DFT results

4H-SiC, As interstitial ($\mathrm{As_{i}}$), growth conditions chosen to minimise the dopant's formation energy, As chemical potential 0 eV referenced to the element by r2SCAN with HSE06 band edges (remark: a lower state may be missing; the guest may have taken a host atom's site; not checked against measurements) => midgap formation energy 9.20 eV
amorphous In-Ga-Zn oxide (In:Ga:Zn = 2:3:1), O atom (neighbours Ga at 1.82 Å (which has 3 O), Zn at 1.97 Å (4 O), In at 2.26 Å (6 O); 1.74 Å from the defect) at an O vacancy (charge 0; the missing O was bonded to 1 In, 1 Ga and 1 Zn; nearest metals Ga at 1.4 Å, Zn at 2.0 Å, In at 2.0 Å, In at 3.3 Å and Zn at 3.4 Å), 1 eV broadening, energy scale calibrated to ZnO's measured peak by r2SCAN with half a core hole (remark: such values missed their lab check; a learned potential made the glass) => O K-edge absorption threshold (taken at a cross-section of 0.25 Mb) 531.28 eV, intensity-weighted mean energy of the O K-edge absorption (528–548 eV) 538.54 eV, photon energy of the 1st of 5 absorption maxima at the oxygen K edge 532.7 eV, energy position of oxygen K-edge XANES peak 2 of 5 534.0 eV, photon energy at the 3rd of 5 O K-edge absorption maxima 535.9 eV, E$_{peak}$ (O K-edge XAS, peak 4 of 5) 540.8 eV
amorphous SiO$_2$ bearing 2.1 trimethylsiloxy groups and 2.1 OH groups per nm², etch step (*O)3Si(OSi(CH3)3) + HF(g) + HF(g) → (*O)2SiF(OSi(CH3)3) + *OH + HF(g) (HF breaking the Si-O back bond, with a second HF as the proton's relay), initial d(Si-O) = 1.60, 1.60, 1.66, 1.66 Å at the reacting Si, 1.66 Å bond broken, cell area 1.45 nm² by transition-state theory on HSE06-D3(BJ)//r2SCAN+rVV10 (remark: r2SCAN+rVV10 missed its lab check on barriers; one patch of a glass that a learned potential made; one site of one small amorphous model; the reference surface relaxed to a lower form) => log10 of the rate constant in s⁻¹ for passage from the adsorbed state through the TS at 25 °C -4.3, log10 of the rate constant in s⁻¹ for passage from the adsorbed state through the TS at 250 °C 2.2, log10 of the rate constant in s⁻¹ for passage from the adsorbed state through the TS at 600 °C 5.7
amorphous indium gallium zinc oxide with an atomic ratio of In:Ga:Zn = 10:1:1, O atom (bonded to 2 In and 1 Zn; 3.23 Å from the defect) at an O vacancy with one H 2.5 Å away (charge -1; as H on metal; the missing O was bonded to 2 In and 1 Ga; the metals nearest to the vacant site are In at 1.4 Å, Ga at 1.6 Å, In at 2.2 Å, In at 3.2 Å and In at 3.5 Å) by DFT-r2SCAN (remark: not checked against measurements; a learned potential made the glass; metals trap two of the electrons, and in HSE06 such forms are almost never as stable as charge +1; without the cell's charged background, about 0.2 eV higher per unit of positive charge; with the core hole its sign may differ) => initial-state chemical shift of the O 1s binding energy from its mean in the defect-free film -0.20 eV, initial-state contribution to the O 1s binding energy shift, referenced to the same atom with no defect present 0.05 eV
cubic GaAs, Au substitutional on Ga (AuGa), charge 0, spin 1, about C3v symmetry, nucleus: As with 4 Ga at 2.45 Å, 6.26 Å from the atom with the most spin, mean of 3 alike by DD-PBE0 on HSE06 geometries (remark: the ground state is unsure; sensitive to the k-mesh; the isotropic part lacks core polarization) => isotropic part of the ⁷⁵As hyperfine interaction 4.79 MHz, axial component T of the As-75 hyperfine tensor (A∥ = a$_{iso}$ + 2T) 4.28 MHz
amorphous In-Ga-Zn oxide (In:Ga:Zn = 1:3:6), Ga atom (bonded to 4 O; 3.85 Å from the defect) at interstitial H (charge -1; as H on metal; nearest metals Zn at 1.6 Å, Zn at 1.7 Å, Zn at 2.9 Å, Zn at 3.1 Å and Zn at 3.2 Å) by DFT-r2SCAN (remark: not checked against measurements; a learned potential made the glass; usually not the lowest form at this charge; includes a lasting rearrangement of the glass; without the cell's charged background, about 0.2 eV higher per unit of positive charge; with the core hole its sign may differ) => initial-state chemical shift of the Ga 1s binding energy from its mean in the defect-free film 0.03 eV, initial-state contribution to the Ga 1s binding energy shift, referenced to the same atom with no defect present 0.10 eV
SiF$_3$CH$_3$* → SiF$_2$CH$_3$* + F* on the Ni/Si-terminated NiSi(010) surface (lattice parameters b < a < c) by harmonic transition-state theory on optB88-vdW//rev-vdW-DF2 (remark: the same calculation in rev-vdW-DF2 missed its lab check on barriers) => log10 k$_{fwd}$ (s⁻¹) at 200 °C 3.2, log10 k$_{fwd}$ (s⁻¹) at 300 °C 4.7, log10 k$_{fwd}$ (s⁻¹) at 400 °C 5.8, log10 k$_b$ (s⁻¹ per site, unit coverages) at 300 °C 0.4, log10 of the probability of reaction per surface impingement from the gas at 300 °C -7.9
individual P adatom on a bare (-111)-oriented monoclinic HfO$_2$ substrate by r2SCAN+rVV10 (remark: not checked against measurements) => atomic adsorption energy with respect to the isolated atom (negative means binding) -1.984 eV
wurtzite AlN in P63mc, Li on Al's site next to Mg on Al's site, charge -1, spin 1, about Cs symmetry, nucleus: N with 2 Al at 1.85 Å, 1 Mg at 2.02 Å and 1 Li at 2.15 Å, with the most spin by PBEsol on HSE06 geometries => isotropic ¹⁴N hfcc 6.91 MHz, nitrogen-14 anisotropic hyperfine parameter (A∥ − a)/2 12.6 MHz, quadrupolar coupling constant C$_Q$ for nitrogen-14 4.28 MHz, Voronoi spin population of the atom 0.632 electrons
amorphous TiSi$_2$O$_6$ network, one Kr atom, at one cell's bottleneck, in a ring of 2 Ti, 4 Si and 6 O atoms, centred 1.86 Å from the nearest atom of the undisturbed glass, closest contact Kr to O 2.73 Å by rev-vdW-DF2 on r2SCAN+rVV10 geometries (remark: not checked against measurements; a learned potential made the glass) => activation energy of permeability (peak of the lowest-barrier path across the glass, gas-phase reference) 2.00 eV, diffusion activation energy E$_D$ (maximum along the most favourable pathway through the glass, measured from the most stable site) 2.21 eV
tungstenite (WS$_2$) in P6$_3$/mmc, complex of a C substitutional on S and a C substitutional on S (CS–CS), 2H polytype, at the measured lattice, charge 0, D3h symmetry, local vibrational mode: the 2nd highest of 5, shared by the defect's C and C by RPBE => ω$_{harm}$ 675 1/cm
solid Re(C9H18N)O3 (C9H18N has SMILES CC1(C)CCCC(C)(C)[N-]1), molecular crystal, space group Pnma, Z = 4 by r2SCAN-D4//rev-vdW-DF2 (remark: the same calculation in rev-vdW-DF2 missed its lab check on differences between like compounds) => electronic sublimation energy (no vibrational corrections) 104.8 kJ mol⁻¹, enthalpy of sublimation at 298 K 100.4 kJ mol⁻¹, D4 dispersion contribution to the static sublimation energy 59.2 kJ mol⁻¹
β-Si3N4(10-10) with 4.5 NH2 and 4.5 NH per nm², band of the antisymmetric N-H stretch of hydrogen-bonded NH2 bonded to Si (2 modes per cell) at the reacting site before the step N-H* + SiMe3(NMe2) → N-SiMe3* + HNMe2, 1.3 nm² cell by r2SCAN+rVV10 (remark: such values missed their lab check in r2SCAN+rVV10) => intensity-weighted harmonic frequency ΣI_iω_i/ΣI_i 3532 1/cm, harmonic freq. (deuterated, H → D) 2598 1/cm
Hf at an Ni site in a-Ni$_{50}$Ta$_{50}$, mean value over the sites sampled by DFT-r2SCAN (remark: not checked against measurements; a learned potential made the glass; some hops differ from the host atom's; only 2 sites gave a value; sites were chosen for an easy hop of the host's atom) => binding energy of the solute–V_Ni pair at neighbouring sites (positive = bound) 0.31 eV
second transition state in the aqueous cleavage of the Si-O bond of SiF3-OHf(OH)3 (a cluster model of a silicate of Hf) by water (helped by H3PO4), 3 further explicit waters, etchant at 1 mol/L, associative path; at this point: H transfer by B3LYP-D4/C-PCM => r(Si–O_leaving) 1.664 angstrom, magnitude of the unstable-mode frequency 686 1/cm
scandium-doped InP (F-43m) with a dopant concentration of 3.1×10²⁰ atoms/cm³ (1.56% of the indium replaced), periodic dopant array, charge state q = 0, cell fixed to the undoped r2SCAN+rVV10 lattice, no SOC by DFT-r2SCAN (remark: not checked against measurements) => center of the conduction-band Sc d level relative to the valence band edge 2.13 eV, E$_{min}$ − E$_{VBM}$ for the Sc d level in the conduction band 1.96 eV, energy above the valence band edge of the top of the Sc d level in the conduction band 2.61 eV, occupied fraction of the conduction-band scandium d level 0.0 %, Sc character of the Sc d level in the conduction band 51 %